DFT results

Compound	Space group	Method	Result
triclinic Yb(H₂SO₄)₂(HSO₄)₂	P-1, no. 2	r²SCAN+rVV10	elastic constant (C24) 6.7 GPa; elastic constant (C25) 7.0 GPa; elastic constant (C26) 1.9 GPa; elastic constant (C34) 2.5 GPa; elastic constant (C35) -3.2 GPa; elastic constant (C36) 4.8 GPa
TiPt6In	P4/mmm	DFT (r2SCAN)	elastic constant (C11) 324 GPa; elastic constant (C12) 194 GPa; elastic constant (C13) 188 GPa; elastic constant (C33) 316 GPa; elastic constant (C44) 98.0 GPa; elastic constant (C66) 115 GPa
Ba2FeSbS5	Pnma	r²SCAN+rVV10	elastic constant (C11) 69.9 GPa; elastic constant (C12) 17.3 GPa; elastic constant (C13) 15.8 GPa; elastic constant (C22) 64.6 GPa; elastic constant (C23) 29.4 GPa; elastic constant (C33) 47.8 GPa
monoclinic Hg₃Te₂IBr	C2/m, no. 12	r²SCAN+rVV10	elastic constant (C44) 11.6 GPa; elastic constant (C55) 11.3 GPa; elastic constant (C66) 9.4 GPa; elastic constant (C15) 0.2 GPa; elastic constant (C25) 0.2 GPa; elastic constant (C35) -1.6 GPa
Cu2NiTi3S8	R-3m	DFT (r2SCAN)	elastic constant (C11) 159 GPa; elastic constant (C12) 66.8 GPa; elastic constant (C13) 64.3 GPa; elastic constant (C33) 162 GPa; elastic constant (C44) 29.2 GPa; elastic constant (C14) 5.1 GPa
monoclinic ZrTi₂Ni₃PdAs₄	Pm, no. 6	DFT (r2SCAN)	elastic constant (C44) 76.1 GPa; elastic constant (C55) 64.4 GPa; elastic constant (C66) 75.6 GPa; elastic constant (C15) 5.4 GPa; elastic constant (C25) 2.6 GPa; elastic constant (C35) 4.6 GPa
C26H26O8	P-1	r²SCAN+rVV10	elastic constant (C24) -2.8 GPa; elastic constant (C25) 0.7 GPa; elastic constant (C26) -5.6 GPa; elastic constant (C34) -0.4 GPa; elastic constant (C35) 2.1 GPa; elastic constant (C36) -4.1 GPa
triclinic C₆H₆CdN₄O₄	P-1, no. 2	r²SCAN+rVV10	elastic constant (C44) 9.4 GPa; elastic constant (C55) 1.8 GPa; elastic constant (C66) 6.2 GPa; elastic constant (C14) -1.4 GPa; elastic constant (C15) 0.6 GPa; elastic constant (C16) 2.6 GPa
triclinic C₉H₉N₃O₂	P-1, no. 2	r²SCAN+rVV10	elastic constant (C44) 3.1 GPa; elastic constant (C55) 11.0 GPa; elastic constant (C66) 2.5 GPa; elastic constant (C14) -0.6 GPa; elastic constant (C15) -1.0 GPa; elastic constant (C16) -1.2 GPa
tetragonal La₂Ni₄Ge₃Si	P-4m2, no. 115	DFT (r2SCAN)	elastic constant (C11) 214 GPa; elastic constant (C12) 57.9 GPa; elastic constant (C13) 97.1 GPa; elastic constant (C33) 173 GPa; elastic constant (C44) 68.5 GPa; elastic constant (C66) 36.0 GPa
hexagonal K₂SnSi₃O₉	P6₃/m, no. 176	DFT (r2SCAN)	elastic constant (C11) 137 GPa; elastic constant (C12) 31.7 GPa; elastic constant (C13) 51.0 GPa; elastic constant (C33) 182 GPa; elastic constant (C44) 35.3 GPa
elpasolite Cs₂NaLuF₆	-	DFT (r2SCAN)	elastic constant (C11) 65.7 GPa; elastic constant (C12) 26.0 GPa; elastic constant (C44) 22.6 GPa
Zr3IBr7	P3m1	r²SCAN+rVV10	elastic constant (C11) 70.7 GPa; elastic constant (C12) 19.7 GPa; elastic constant (C13) 4.3 GPa; elastic constant (C33) 20.4 GPa; elastic constant (C44) 4.2 GPa; elastic constant (C14) 0.1 GPa
monoclinic niobium triiodide	C2/m, no. 12	r²SCAN+rVV10	elastic constant (C11) 24.5 GPa; elastic constant (C12) 6.0 GPa; elastic constant (C13) 6.4 GPa; elastic constant (C22) 24.6 GPa; elastic constant (C23) 6.3 GPa; elastic constant (C33) 40.9 GPa
orthorhombic YbAu	Pnma, no. 62	DFT (r2SCAN)	elastic constant (C44) 32.3 GPa; elastic constant (C55) 22.1 GPa; elastic constant (C66) 41.0 GPa
tetragonal YCr₄Al₈	I4/mmm, no. 139	DFT (r2SCAN)	elastic constant (C11) 233 GPa; elastic constant (C12) 29.8 GPa; elastic constant (C13) 40.9 GPa; elastic constant (C33) 189 GPa; elastic constant (C44) 88.5 GPa; elastic constant (C66) 75.0 GPa
Mg5Au6Ga	Immm	DFT (r2SCAN)	elastic constant (C11) 150 GPa; elastic constant (C12) 87.8 GPa; elastic constant (C13) 47.7 GPa; elastic constant (C22) 111 GPa; elastic constant (C23) 89.1 GPa; elastic constant (C33) 150 GPa
monoclinic MnIr₂Ga₈	C2/m, no. 12	DFT (r2SCAN)	elastic constant (C46) -0.6 GPa
orthorhombic Ca₂Co₅B₄	Fmmm, no. 69	DFT (r2SCAN)	elastic constant (C11) 325 GPa; elastic constant (C12) 86.3 GPa; elastic constant (C13) 98.5 GPa; elastic constant (C22) 248 GPa; elastic constant (C23) 125 GPa; elastic constant (C33) 344 GPa
Mg2P2Se6	C2/m	r²SCAN+rVV10	elastic constant (C44) 7.1 GPa; elastic constant (C55) 6.9 GPa; elastic constant (C66) 34.5 GPa; elastic constant (C15) 1.0 GPa; elastic constant (C25) -1.1 GPa; elastic constant (C35) -0.1 GPa
trigonal RhPdPt	P3m1, no. 156	DFT (r2SCAN)	elastic constant (C11) 348 GPa; elastic constant (C12) 142 GPa; elastic constant (C13) 126 GPa; elastic constant (C33) 354 GPa; elastic constant (C44) 72.7 GPa; elastic constant (C14) -27.3 GPa
orthorhombic La₃ScSn₂	Immm, no. 71	DFT (r2SCAN)	elastic constant (C44) 24.2 GPa; elastic constant (C55) 20.6 GPa; elastic constant (C66) 40.8 GPa
trigonal SrCa₂Sc₆O₁₂	P-3, no. 147	DFT (r2SCAN)	elastic constant (C15) -2.1 GPa
C14H18N12O8Zn	P-1	r²SCAN+rVV10	elastic constant (C11) 23.9 GPa; elastic constant (C12) 19.0 GPa; elastic constant (C13) 12.4 GPa; elastic constant (C22) 36.8 GPa; elastic constant (C23) 5.2 GPa; elastic constant (C33) 25.3 GPa
Lu6WO12	R-3	DFT (r2SCAN)	elastic constant (C15) 11.6 GPa
NiCu4Au	C2/m	DFT (r2SCAN)	elastic constant (C44) 83.4 GPa; elastic constant (C55) 48.2 GPa; elastic constant (C66) 79.5 GPa; elastic constant (C15) 22.7 GPa; elastic constant (C25) -3.3 GPa; elastic constant (C35) -17.4 GPa
calcium metagermanate wollastonite	P-1, no. 2	DFT (r2SCAN)	elastic constant (C24) 0.9 GPa; elastic constant (C25) 1.6 GPa; elastic constant (C26) -0.2 GPa; elastic constant (C34) 0.9 GPa; elastic constant (C35) 11.9 GPa; elastic constant (C36) 1.1 GPa
Rb2CeAg2Se4	C2/m	r²SCAN+rVV10	elastic constant (C44) 13.2 GPa; elastic constant (C55) 18.9 GPa; elastic constant (C66) 20.6 GPa; elastic constant (C15) 0.1 GPa; elastic constant (C25) -0.5 GPa; elastic constant (C35) 0.6 GPa
hexagonal Ti₆MnGa₂	P-62m, no. 189	DFT (r2SCAN)	elastic constant (C11) 170 GPa; elastic constant (C12) 65.7 GPa; elastic constant (C13) 65.3 GPa; elastic constant (C33) 154 GPa; elastic constant (C44) 70.0 GPa
tetragonal ScIr₂Ga	P4/mmm, no. 123	DFT (r2SCAN)	elastic constant (C11) 297 GPa; elastic constant (C12) 155 GPa; elastic constant (C13) 184 GPa; elastic constant (C33) 236 GPa; elastic constant (C44) 94.1 GPa; elastic constant (C66) 135 GPa
tetragonal La₅As₄S	I4/mmm, no. 139	r²SCAN+rVV10	elastic constant (C11) 131 GPa; elastic constant (C12) 67.3 GPa; elastic constant (C13) 25.1 GPa; elastic constant (C33) 175 GPa; elastic constant (C44) 31.2 GPa; elastic constant (C66) 75.2 GPa
orthorhombic Zr₃Bi₂Sb	Cmcm, no. 63	r²SCAN+rVV10	elastic constant (C44) 42.3 GPa; elastic constant (C55) 76.6 GPa; elastic constant (C66) 75.6 GPa